Simulation summary

## BaPdSr2 (space group Cmcm, orthorhombic), (001) surface, thickness t = 10.4 Å
PBEsol results
DOS near EF (about ±0.2 eV): 0.881 states/eV per atom

## AuMgPtSc (space group F-43m, cubic), (110) surface, thickness t = 9.2 Å
r2SCAN results
DOS near EF (about ±0.2 eV): 0.621 states/eV per atom

## CoFe2Pt (space group I-4m2, tetragonal)
r2SCAN results
ΔEf: -0.16 eV atom⁻¹

## C3Ge4Si7 (space group Cm, monoclinic), neutral Si-site vacancy (site 7 of 7), 42-site supercell
HSE06 results
DOS near EF (about ±0.4 eV): 0.153 states/eV per atom

## BaCu2Rh (space group R3m, rhombohedral)
HSE12 results
remark: doubtful: the average over energy may be far from the value at the Fermi level itself, and can even change the other way
DOS near EF (about ±0.4 eV): 0.367 states/eV per atom

## Al2Pd5 (space group C2/c, monoclinic), (001) surface, thickness t = 3.6 Å
PBEsol results
work function Φ: 4.47 eV

## Nb10Ta (space group C2/m, monoclinic), (001) surface, thickness t = 14.1 Å
r2SCAN results
work function Φ: 3.62 eV

## AlPS3Se (space group P1, triclinic), Cl incorporated on the S sublattice (site 2 of 3), 1-in-18 replacement
PBEsol results
substitution energy: 0.14 eV

## AlNb2Ru4Ti (space group R-3m, rhombohedral), Pb incorporated on the Al sublattice, 1-in-4 replacement
r2SCAN results
substitution energy: 3.29 eV

## Mn4NbW (space group F-43m, cubic), neutral Nb-on-W antisite defect, 24-site supercell
r2SCAN results
mean radial shift ⟨Δr⟩ of the defect's first neighbours (negative if inward): 0.019 Å
largest atomic shift in the host crystal: 0.020 Å

## MgCdZn2Te4 (space group P3m1), Bi substituting for Te (next to 4 Zn), 1 in 16
r2SCAN results
lattice parameter a: 4.440 Å
c-axis length: 14.83 Å
average distance from the dopant site to its 4 nearest neighbors: 2.725 Å
relative change in volume per atom: 0.502 %

## Au3In4Sb2 (space group P3m1, trigonal), Ni incorporated on the Au sublattice (next to 7 In and 1 Sb), 1-in-12 replacement
r2SCAN results
substitution energy: 0.09 eV